Calculations on Fr3RbTe2 (P-4m2) with r2SCAN+rVV10 yield a Fr–Te nearest-neighbor distance of 3.81 Å and a Rb–Te nearest-neighbor distance of 3.81 Å.
Calculations on Rb6IF12 (R-3) with r2SCAN meta-GGA yield an I–F nearest-neighbor distance of 2.00 Å and a Rb–F nearest-neighbor distance of 2.64 Å.
Calculations on Ag6Br12Ir (R-3) with r2SCAN+rVV10 yield an Ir–Br nearest-neighbor distance of 2.47 Å and an Ag–Br nearest-neighbor distance of 2.60 Å.
With r2SCAN meta-GGA, we obtain for BaIn3Rh (Pnma) a Rh–In nearest-neighbor distance of 2.64 Å and a Ba–In nearest-neighbor distance of 3.48 Å.
Calculations on Na3Tb2Te6Y (C2/m) with r2SCAN+rVV10 yield an Y–Te nearest-neighbor distance of 3.08 Å, a Tb–Te nearest-neighbor distance of 3.09 Å and a Na–Te nearest-neighbor distance of 3.21 Å.
Calculations on AlSbSn2V12 (Pmmm) with r2SCAN meta-GGA yield a nearest-neighbour spacing d(V–V) of 2.28 Å, a V–Al nearest-neighbor distance of 2.66 Å, a V–Sb nearest-neighbor distance of 2.75 Å and a V–Sn nearest-neighbor distance of 2.75 Å.
With r2SCAN+rVV10, we obtain for Ba6Br3P2Te (C2/m) a Ba–P nearest-neighbor distance of 3.13 Å, a Ba–Br nearest-neighbor distance of 3.34 Å and a Ba–Te nearest-neighbor distance of 3.37 Å.
With r2SCAN meta-GGA, we obtain for BPt3Y (P21/m) a Pt–B nearest-neighbor distance of 2.07 Å and an Y–B nearest-neighbor distance of 2.86 Å.
With r2SCAN meta-GGA, we obtain for Cu9Zr (C2/m) a nearest-neighbour spacing d(Cu–Cu) of 2.50 Å and a Zr–Cu nearest-neighbor distance of 2.65 Å.
Calculations on Ga2YZn3 (C2/m) with r2SCAN meta-GGA yield a nearest-neighbour spacing d(Ga–Ga) of 2.39 Å, a Zn–Ga nearest-neighbor distance of 2.45 Å and an Y–Ga nearest-neighbor distance of 3.00 Å.
With r2SCAN meta-GGA, we obtain for Zr3Ru4Ga (R-3m) a Zr–Ru nearest-neighbor distance of 2.67 Å and a Ru–Ga nearest-neighbor distance of 2.76 Å.
Calculations on La2Ru3PtGe4 (P-4m2) with r2SCAN meta-GGA yield a Ru–Ge nearest-neighbor distance of 2.43 Å, a Pt–Ge nearest-neighbor distance of 2.50 Å and a La–Ru nearest-neighbor distance of 3.30 Å.